Computed values

* tetragonal GeSi7 (P-4m2), biaxially strained by +3% in the (001) plane: DFT-PBEsol E_strain 17.39 meV per atom, average of the two in-plane principal stresses (tension taken as positive) 4.297 GPa
* Pb6CdSTe6 (R3m): TASK computed lowest direct band-gap energy E_dir 1.525 eV
* pyrite-type PtN2, uniaxial [001] strain of +0.75%: MACE-MPA-0 (machine-learned potential) E_strain 0.725 meV per atom, uniaxial normal stress (compression negative) 3.149 GPa
* tetragonal MnOsAl (P4/nmm), uniaxial [100] strain of -2%: optB88-vdW density of electronic states g(E) within roughly 0.2 eV on either side of the Fermi level 0.847 states/eV per atom